{"formula": "cubic Sc₂O₃", "sg": "Ia-3, no. 206", "case": "Mg(Sc)–Mg(Sc) center, q = 0, sites: Sc (6 O at 2.08–2.16 Å) and Sc (6 O at 2.12 Å)", "xc": "r2SCAN meta-GGA", "remark": "such values missed their lab check", "initial-state O 1s binding-energy shift from the perfect crystal (one atom 3.1 Å from the defect's centre) [eV]": -0.28, "initial-state O 1s binding-energy shift from the perfect crystal (one atom 3.7 Å from the defect's centre, the lower in value of 2 sorts there) [eV]": -0.35, "initial-state O 1s binding-energy shift from the perfect crystal (one atom 3.7 Å from the defect's centre, the higher in value of 2 sorts there) [eV]": -0.10, "initial-state O 1s binding-energy shift from the perfect crystal (one atom 3.9 Å from the defect's centre) [eV]": -0.41}
{"formula": "SiBrCl₂/ZrSi₂(021) (c < a < b setting, Si-terminated)", "xc": "rev-vdW-DF2", "shortest bond from adsorbate Si to surface Si [Å]": 2.31, "shortest bond from adsorbate Br to surface Zr [Å]": 3.13, "Cl-Si bond length within the adsorbate [Å]": 2.07, "Si-Br bond length within the adsorbate [Å]": 2.29}
{"formula": "Al vacancy in the interfacial region of pseudomorphic Al₀.₂₅Ga₀.₇₅N on GaN(0001)", "case": "in Al₀.₂₅Ga₀.₇₅N, 4.2 Å from interface 1 (GaN (0001), Ga face, against Al₀.₂₅Ga₀.₇₅N), 4 N first neighbours", "xc": "HSE06 hybrid DFT", "remark": "one site in one model; the defect moves or rebonds away from this site; a broken-symmetry spin state; this method missed its lab check", "effective correlation energy U (charge +2) [eV]": 0.17, "effective correlation energy U (charge +1) [eV]": -0.33}
{"formula": "amorphous Al2O3 on amorphous In3GaZn2O8", "case": "O atom (bonded to 3 Al at 1.79 to 1.86 Å; 2.5 Å from the defect's centre; 4.6 Å into the amorphous Al2O3 from the interface) at an O vacancy (charge 0; 3.3 Å into the amorphous Al2O3 from the interface) in a stack", "xc": "r²SCAN ΔSCF on HSE06 geometries", "remark": "atoms' shifts narrowly missed their lab check; one small model of the interface", "core-level O 1s binding-energy shift (relative to the mean line inside the amorphous Al2O3 without the defect) [eV]": -0.48}
{"formula": "A-La₂O₃", "case": "Ni(La) defect, charge -2, spin 1/2, about C1 symmetry, nucleus: O with 1 Ni at 1.94 Å and 3 La at 2.37 to 2.43 Å, 1.94 Å from the atom with the most spin, mean of 2 alike", "xc": "r²SCAN on HSE06 geometries", "quadrupole coupling eQVzz/h of ¹⁷O [MHz]": -2.72, "net spin on the atom (in its Voronoi cell) [electrons]": 0.010}
{"formula": "zinc-blende GaP", "sg": "F-43m, no. 216", "case": "V(P)–Hᵢ center, charge -1, Cs symmetry, local vibrational mode: the highest of 3, mainly a stretch of Ga-H", "xc": "r2SCAN meta-GGA", "remark": "rough, as the stretch pulls hard on its neighbours", "isotope shift of the harmonic wavenumber (D in place of the defect's H) [cm-1]": -454.8, "harmonic H/D wavenumber ratio (D in place of the defect's H)": 1.403}
{"formula": "ferroelectric LiNbO3", "sg": "R3c", "case": "Re on Nb's site", "xc": "HSE06 hybrid DFT", "remark": "spin-orbit coupling matters here, and is left out; less sure for a partly filled d or f shell; the host's gap is unsure", "transition level above valence band (+2/+1) [eV]": 3.00, "transition level below conduction band (+2/+1) [eV]": 2.13}
{"formula": "Cu on Ga's site near the interface of amorphous Al2O3 on amorphous InGa3Zn2O8", "case": "0.4 Å into the amorphous InGa3Zn2O8 from interface 1, at a site bonded to 4 O", "xc": "TASK", "remark": "one site in one model; a metastable level in HSE06; the glass itself may hold the carrier", "transition level above valence band of amorphous InGa3Zn2O8 (0/-1) [eV]": 0.96}
{"formula": "amorphous In-Ga-Zn oxide (In:Ga:Zn = 2:1:3)", "case": "In atom (bonded to 6 O; 3.74 Å from the defect) at an O vacancy with one H 2.6 Å away (charge -1; as H on metal; the missing O was bonded to 3 In and 1 Zn; the metals nearest to the vacant site are In at 1.8 Å, Zn at 2.3 Å, In at 2.3 Å, In at 2.6 Å and Zn at 2.8 Å)", "xc": "r2SCAN meta-GGA", "remark": "not checked against measurements; a learned potential made the glass; it may ionize in a larger cell; metals trap two of the electrons, and in HSE06 such forms are almost never as stable as charge +1; without the cell's charged background, about 0.2 eV higher per unit of positive charge; with the core hole its sign may differ", "initial-state In 1s binding-energy shift (relative to its element's mean in the defect-free film) [eV]": -0.29, "initial-state In 1s binding-energy shift (relative to the same atom without the defect) [eV]": -0.41}
{"formula": "t-phase Hf₀.₅Zr₀.₅O₂ (space group P42/nmc) with 6.25 cation% Sn", "case": "in-plane lattice fixed to the polar phase's (001) plane at -2% biaxial strain, most stable orientation of this phase, one Hf₁₅Zr₁₅Sn₂O₆₄ special quasirandom structure", "xc": "r²SCAN+rVV10", "effective coordination number of Sn": 5.6, "effective coordination number of Hf": 6.1, "mean bond length of Hf [Å]": 2.109}
{"formula": "gaseous RhH(CO)", "case": "name: carbonylhydridorhodium", "xc": "binary-encounter-Bethe (BEB) theory on G0W0 levels//ωB97X-D3(BJ)", "remark": "not checked against measurements", "total electron-impact ionization cross section at 8 eV [Å²]": 0.0145, "total electron-impact ionization cross section at 10 eV [Å²]": 0.536, "total electron-impact ionization cross section at 12 eV [Å²]": 1.40, "total electron-impact ionization cross section at 15 eV [Å²]": 2.74, "total electron-impact ionization cross section at 20 eV [Å²]": 4.94, "total electron-impact ionization cross section at 30 eV [Å²]": 7.88}
{"formula": "Ge-I", "case": "C(Ge)–Hᵢ center, at the measured lattice, charge 0, spin 1/2, about C3v symmetry, nucleus: C with 1 H at 1.11 Å and 3 Ge at 2.05 to 2.06 Å, part of the defect, 3.28 Å from the atom with the most spin", "xc": "PBEsol on HSE06 geometries", "isotropic ¹³C hyperfine coupling a [MHz]": 81.8, "axial ¹³C hyperfine coupling b (A∥ = a + 2b) [MHz]": 4.91, "net spin on the atom (in its Voronoi cell) [electrons]": 0.052}
{"formula": "the gas-phase abstraction Ir(Me-amd)(CO)2 + O → Ir(CH3NC(CH3)NCH2)(CO)2 + OH", "case": "Me-amd: N,N'-dimethylacetamidinate", "xc": "ωB97M-V//ωB97X-D3(BJ)", "Eckart tunneling factor at the highest transition state (100 °C)": 1, "Eckart tunneling factor at the highest transition state (200 °C)": 1, "Eckart tunneling factor at the highest transition state (300 °C)": 1, "Eckart tunneling factor at the highest transition state (400 °C)": 1}
{"formula": "AlCp adsorbed on Al-terminated NiAl(100)", "xc": "rev-vdW-DF2", "remark": "this method missed its lab check; an adsorbate's ring lies on the surface, and has nearly left its metal", "formation energy (against AlCp(g)) [eV]": -2.57, "formation energy (against Al(s), CH4(g) and H2(g)) [eV]": 4.15}
{"formula": "the aqueous cleavage of the Si-N bond of SiF3-N(CH3)SiH3 (a cluster model of SiCN) by H3PO4", "case": "3 further explicit waters, etchant at 1 mol/L, an alternative to the lowest path found, associative path", "xc": "ωB97M-V/SMD//B3LYP-D4", "remark": "this method missed its lab check; rough, as a constrained structure stands in for a saddle; ωB97M-V's Si-N barriers are far below those from measured etch rates", "Gibbs energy barrier at 25 °C (largest rise from the reactants or any minimum reached first) [kJ/mol]": 50.0}
{"formula": "SrO", "sg": "Fm-3m, no. 225", "case": "cleavage on the (111) plane, stepped cut, 7.30 Å × 7.30 Å cell with a cell angle of 60°", "xc": "r²SCAN+rVV10 on r²SCAN geometries", "remark": "not checked against measurements; may depend on the slab's thickness", "relaxed work of separation (both faces together, for the lowest structure found in r2SCAN) [J/m²]": 2.97}